First-principles data

With r²SCAN-D4//ωB97X-D3(BJ), we obtain for the Ru(CO)4⁻ + H2O channel of dissociative attachment to Ru(CO)4(OH2) in the gas phase (remark: not checked against measurements) an Eth (thermochemical, 0 K) of -1.75 eV.